2H-molybdenum(IV) selenide, electrons by PBEsol on HSE06 bands with spin–orbit coupling => density of states mass of all valleys at 300 K 2.0 m_e, effective density of states at 300 K 7.1 ×10¹⁹ per cm³, modelled Seebeck coefficient at 1e18 per cm3 at 300 K -510 μV/K, modelled highest power factor at 300 K 34 μW/(cm K²), electronic permittivity 11.9, static permittivity 12.2
MgMoN2 (space group P63/mmc), electrons by PBEsol on HSE06 bands with spin–orbit coupling => density of states mass of all valleys at 300 K 2.8 m_e, effective density of states at 300 K 12 ×10¹⁹ per cm³, modelled Seebeck coefficient at 1e18 per cm3 at 300 K -540 μV/K, modelled highest power factor at 300 K 55 μW/(cm K²), electronic permittivity 10.6, static permittivity 14.7
gallium monosulfide (space group R-3m), holes by PBEsol on HSE06 bands => density of states mass of all valleys at 300 K 1.1 m_e, effective density of states at 300 K 2.7 ×10¹⁹ per cm³, modelled Seebeck coefficient at 1e18 per cm3 at 300 K 440 μV/K, modelled highest power factor at 300 K 7.3 μW/(cm K²), electronic permittivity 5.70, static permittivity 8.0
ZnO (space group F-43m), holes by PBEsol on HSE06 bands with spin–orbit coupling => density of states mass of all valleys at 300 K 2.8 m_e, effective density of states at 300 K 12 ×10¹⁹ per cm³, modelled Seebeck coefficient at 1e18 per cm3 at 300 K 620 μV/K, modelled highest power factor at 300 K 22 μW/(cm K²), electronic permittivity 4.10, static permittivity 9.3
ordered Mg0.125Cd0.875Te (space group F-43m), electrons by PBEsol on HSE06 bands with spin–orbit coupling => density of states mass of all valleys at 300 K 0.11 m_e, effective density of states at 300 K 0.092 ×10¹⁹ per cm³, modelled Seebeck coefficient at 1e18 per cm3 at 300 K -200 μV/K, modelled highest power factor at 300 K 8.1 μW/(cm K²), electronic permittivity 6.90, static permittivity 9.8
bismuth oxyselenide (space group I4/mmm), electrons by PBEsol on HSE06 bands with spin–orbit coupling (remark: The power factor isn't converged with the carriers' mesh of wavevectors) => density of states mass of all valleys at 300 K 0.22 m_e, effective density of states at 300 K 0.25 ×10¹⁹ per cm³, modelled Seebeck coefficient at 1e18 per cm3 at 300 K -260 μV/K, modelled highest power factor at 300 K 4.3 μW/(cm K²), electronic permittivity 11.1, highest phonon energy 62 meV
ordered Cd0.125Zn0.875Se (space group F-43m), holes by PBEsol on HSE06 bands with spin–orbit coupling => density of states mass of all valleys at 300 K 1.1 m_e, effective density of states at 300 K 2.9 ×10¹⁹ per cm³, modelled Seebeck coefficient at 1e18 per cm3 at 300 K 460 μV/K, modelled highest power factor at 300 K 9.5 μW/(cm K²), electronic permittivity 6.20, static permittivity 9.5
ordered In0.75Al0.25As (space group P-43m), electrons by PBEsol on HSE06 bands => density of states mass of all valleys at 300 K 0.063 m_e, effective density of states at 300 K 0.040 ×10¹⁹ per cm³, modelled Seebeck coefficient at 1e18 per cm3 at 300 K -130 μV/K, modelled highest power factor at 300 K 23 μW/(cm K²), electronic permittivity 10.8, static permittivity 13.5
geikielite (magnesium titanium trioxide), holes by PBEsol on HSE06 bands with spin–orbit coupling (remark: At their thermal speed the carriers would travel less than 0.5 nm between collisions, so transport in bands, which the calculation assumes, doesn't hold) => density of states mass of all valleys at 300 K 12 m_e, effective density of states at 300 K 110 ×10¹⁹ per cm³, modelled Seebeck coefficient at 1e18 per cm3 at 300 K 750 μV/K, modelled highest power factor at 300 K 11 μW/(cm K²), electronic permittivity 4.10, static permittivity 18.6
ordered In0.25Al0.75P (space group P-43m), holes by PBEsol on HSE06 bands with spin–orbit coupling => density of states mass of all valleys at 300 K 1.5 m_e, effective density of states at 300 K 4.8 ×10¹⁹ per cm³, modelled Seebeck coefficient at 1e18 per cm3 at 300 K 510 μV/K, modelled highest power factor at 300 K 22 μW/(cm K²), electronic permittivity 7.90, static permittivity 10.2
ordered Ga0.125Al0.875N (space group Cm), holes by PBEsol on HSE06 bands with spin–orbit coupling => density of states mass of all valleys at 300 K 1.6 m_e, effective density of states at 300 K 5.3 ×10¹⁹ per cm³, modelled Seebeck coefficient at 1e18 per cm3 at 300 K 510 μV/K, modelled highest power factor at 300 K 18 μW/(cm K²), electronic permittivity 4.20, static permittivity 8.2
cristobalite-like GeSe2 (space group I-42d), holes by PBEsol on HSE06 bands with spin–orbit coupling => density of states mass of all valleys at 300 K 0.75 m_e, effective density of states at 300 K 1.6 ×10¹⁹ per cm³, modelled Seebeck coefficient at 1e18 per cm3 at 300 K 410 μV/K, modelled highest power factor at 300 K 4.3 μW/(cm K²), electronic permittivity 6.80, static permittivity 10.7